Simulation summary

[GGA-PBEsol] PdPt2Co3O6 in C2/m, ε_biax = +1.2% in the (001) plane: DOS near E_F (about ±0.4 eV) = 0.273 states/eV per atom, strain energy E_s = 3.529 meV atom⁻¹, average in-plane stress (tensile positive) = 4.919 GPa